Computed values

When TiNbN2 (P4/mmm) is calculated with CHGNet 0.3.0 (machine-learned potential), the volume is 10.3 Å³/atom.
When Ta2Mo2S7Se (P3m1) is calculated with LDA, the density of states within about 0.4 eV of the Fermi level is 0.328 states/eV per atom.
When Co$_{4}$HfZrSi$_{4}$ (cobalt hafnium zirconium silicide) (C2/m, #12) ((100) plane strained biaxially by +1.5%) is calculated with PBE, the lattice constant a is 10.25 Å, the lattice constant b is 3.792 Å, the lattice constant c is 7.581 Å, the density is 7.496 g/cm³, the mean distance to the nearest neighbour is 2.381 Å and the shortest distance from Zr to its first shell of neighbours is 2.924 Å.
We ran PBEsol on Si$_{5}$C$_{3}$Ge$_{2}$ (I$\bar{4}$m2, #119) ((001) plane strained biaxially by +0.8%) and found that its strain normal to the (001) plane is -0.738 %.